r2SCAN+rVV10 predicts that the clean Ni(100) surface after uptake of 1.0 H atoms/nm² (0.96 nm² cell) (remark: this method missed its lab check on level shifts) has an E_vac − E_F of 5.05 eV and a work function shift with respect to the unmodified surface of 0.00 eV.

r2SCAN+rVV10 gives a rhodium film strained to the in-plane lattice constant of bare ZrN(100) (3 monolayers) an E_vac − E_F of 4.08 eV, a d_min(first layer–N_sub) of 2.06 Å, a Bader partial charge per atom in the first layer of -0.24 e, an absolute Hirshfeld spin moment per atom of the top layer of 0.00 μ_B and a d-band center of the top layer relative to the Fermi level of -1.80 eV.

r2SCAN meta-GGA gives a free-standing 0.64 nm thick (110) film of IrAl (Pm-3m) (3 atomic layers, with 7.9 H atoms/nm² adsorbed in an ordered layer on the top face) (remark: this method missed its lab check on elements' work functions) an average work function of the top and bottom surfaces of 5.20 eV.

r2SCAN+rVV10 predicts that a ruthenium film strained to the in-plane lattice constant of bare MgO(100) (3 monolayers) has an E_vac − E_F of 4.44 eV, a d_min(first layer–O_sub) of 2.15 Å, a Bader partial charge per atom in the first layer of -0.19 e, an absolute Hirshfeld spin moment per atom of the top layer of 1.27 μ_B and a d-band center of the top layer relative to the Fermi level of -1.24 eV.

r2SCAN meta-GGA gives a freestanding nanowire (growth direction [10-10], diameter 0.83 nm) of hexagonal WC (P-6m2, hexagonal) (26 atoms per repeat, as W13C13) (remark: this method missed its lab check on elements' work functions; magnetic here, unlike the bulk, perhaps spuriously) an electron work function of 4.37 eV.

r2SCAN+rVV10 predicts that pseudomorphic Ru on Pd(100) (1 monolayer) (remark: the slab's magnetism may be an artefact) has an E_vac − E_F of 4.71 eV, a d_min(first layer–Pd_sub) of 2.72 Å, a Bader partial charge per atom in the first layer of 0.12 e, an absolute Hirshfeld spin moment per atom of the top layer of 2.21 μ_B and a d-band center of the top layer relative to the Fermi level of -1.18 eV.

r2SCAN+rVV10 gives a pseudomorphic Fe film on V(100) (2 monolayers) (remark: the program warned about an electronic state; the slab's magnetism may be an artefact) an E_vac − E_F of 3.58 eV, a nearest-neighbor distance from the first layer to substrate V of 2.53 Å, a Bader partial charge per atom in the first layer of -0.50 e, an absolute Hirshfeld spin moment per atom of the top layer of 3.21 μ_B and a d-band center of the top layer relative to the Fermi level of -1.57 eV.

rev-vdW-DF2 predicts that an adlayer of Cp on Si-terminated C49-TiSi2(021) (axes a < c < b) (1.9 nm² cell) has a work function of the adsorbate-covered surface at 5.3 per nm² of 4.12 eV and a mean atoms-in-molecules (Bader) net charge per adsorbate at 5.3 per square nanometre of -0.96 e.

r2SCAN+rVV10 predicts that the clean Ag(100) surface after uptake of 6.0 Cl atoms/nm² (1.33 nm² cell) (remark: this method missed its lab check on level shifts) has an E_vac − E_F of 5.98 eV and a work function shift with respect to the unmodified surface of 1.71 eV.

r2SCAN meta-GGA gives a free-standing 0.48 nm diameter [2-1-10] nanowire of NbSi2 (P6222) (6 atoms per repeat, as Nb2Si4) (remark: this method missed its lab check on elements' work functions; partly reconstructed from the ideal cut; counted from a Fermi level inside its gap) an electron work function of 4.32 eV.

r2SCAN+rVV10 gives pseudomorphic Co on Ni(110) (1 monolayer) (remark: the program warned about an electronic state) an E_vac − E_F of 4.40 eV, a d_min(first layer–Ni_sub) of 2.37 Å, a Bader partial charge per atom in the first layer of 0.15 e, an absolute Hirshfeld spin moment per atom of the top layer of 2.05 μ_B and a d-band center of the top layer relative to the Fermi level of -1.90 eV.

r2SCAN+rVV10 predicts that pseudomorphic Ti on Ag(111) (1 monolayer) has an E_vac − E_F of 4.42 eV, a d_min(first layer–Ag_sub) of 2.88 Å, a Bader partial charge per atom in the first layer of 0.37 e, an absolute Hirshfeld spin moment per atom of the top layer of 1.08 μ_B and a d-band center of the top layer relative to the Fermi level of 1.05 eV.

rev-vdW-DF2 gives an adlayer of atomic C on Co/Si-terminated CoSi2(110) (1.21 nm² cell) a work function of the adsorbate-covered surface at 0.8 per nm² of 5.12 eV, a mean atoms-in-molecules (Bader) net charge per adsorbate at 0.8 per square nanometre of -1.97 e, a work function of the adsorbate-covered surface at 2.5 per nm² of 5.17 eV and a mean atoms-in-molecules (Bader) net charge per adsorbate at 2.5 per square nanometre of -1.98 e.

r2SCAN meta-GGA predicts that a free-standing 0.77 nm thick (100) film of Ir (Fm-3m) (4 atomic layers) (remark: this method missed its lab check on elements' work functions) has an electron work function of 5.68 eV.

PBEsol on rescaled r2SCAN geometries predicts that a freestanding 0.54-nm-thick (010)-oriented thin film of orthorhombic PtSi (Pnma, orthorhombic) (3 atomic layers) (remark: this method missed its lab check on elements' work functions) has an electron work function of 4.89 eV.

r2SCAN+rVV10 predicts that pseudomorphic Ru on single-layer WS₂ (3 monolayers) has an E_vac − E_F of 4.35 eV, a d_min(first layer–S_sub) of 2.27 Å, a Bader partial charge per atom in the first layer of 0.05 e, an absolute Hirshfeld spin moment per atom of the top layer of 1.83 μ_B and a d-band center of the top layer relative to the Fermi level of -1.36 eV.

r2SCAN+rVV10 predicts that a full inhibitor layer of benzoic acid (bound by PhCOOH → C7H5O2* + ½ H2) on bare Cu(111) (1.48 nm² cell, 5.4 molecules per nm²) has a work function φ of 3.13 eV.

rev-vdW-DF2 predicts that an adlayer of acac on Ru(0001) (1.02 nm² cell, acac: acetylacetonate) has a work function of the adsorbate-covered surface at 1.0 per nm² of 4.53 eV, a mean atoms-in-molecules (Bader) net charge per adsorbate at 1.0 per square nanometre of -1.05 e, a work function of the adsorbate-covered surface at 2.0 per nm² of 3.73 eV, a mean atoms-in-molecules (Bader) net charge per adsorbate at 2.0 per square nanometre of -0.80 e, a work function of the adsorbate-covered surface at 2.9 per nm² of 3.10 eV and a mean atoms-in-molecules (Bader) net charge per adsorbate at 2.9 per square nanometre of -0.77 e.

rev-vdW-DF2 gives an adlayer of MeCp on Pt(111) (1.69 nm² cell) a work function of the adsorbate-covered surface at 2.4 per nm² of 3.75 eV, a mean atoms-in-molecules (Bader) net charge per adsorbate at 2.4 per square nanometre of -0.03 e, a work function of the adsorbate-covered surface at 3.0 per nm² of 3.60 eV, a mean atoms-in-molecules (Bader) net charge per adsorbate at 3.0 per square nanometre of -0.06 e, a work function of the adsorbate-covered surface at 4.1 per nm² of 3.94 eV and a mean atoms-in-molecules (Bader) net charge per adsorbate at 4.1 per square nanometre of -0.06 e.

r2SCAN+rVV10 predicts that the TiN(100) surface carrying 8.4 adsorbed hydrogen atoms per nm², with no adsorbates beforehand (0.71 nm² cell) (remark: a rebuilt layer, which a real surface needn't reach) has an E_vac − E_F of 3.37 eV and a work function shift with respect to the unmodified surface of 0.56 eV.

PBEsol on rescaled r2SCAN geometries gives a free-standing 1.26 nm diameter [110] nanowire of MoSi2 (I4/mmm) (42 atoms per repeat, as Mo14Si28) (remark: this method missed its lab check on elements' work functions) an electron work function of 4.36 eV.

rev-vdW-DF2//r2SCAN+rVV10 predicts that the clean Al(111) surface after uptake of 10.9 Br atoms/nm² (0.83 nm² cell) (remark: a rebuilt layer, which a real surface needn't reach; r2SCAN+rVV10 missed its lab check on level shifts) has an E_vac − E_F of 5.63 eV and a work function shift with respect to the unmodified surface of 1.39 eV.

r2SCAN+rVV10 predicts that a zirconium film strained to the in-plane lattice constant of bare TiN(100) (1 monolayer) has an E_vac − E_F of 4.06 eV, a d_min(first layer–N_sub) of 2.18 Å, a Bader partial charge per atom in the first layer of 0.34 e, an absolute Hirshfeld spin moment per atom of the top layer of 0.62 μ_B and a d-band center of the top layer relative to the Fermi level of 1.49 eV.

RPBE on rescaled r2SCAN geometries predicts that a free-standing 0.44 nm thick (100) film of CoSi (P213) (8 atomic layers, both faces Co/Si-terminated and cut 1.32 Å above the next Co/Si layer) (remark: this method missed its lab check on elements' work functions) has an electron work function of 4.63 eV.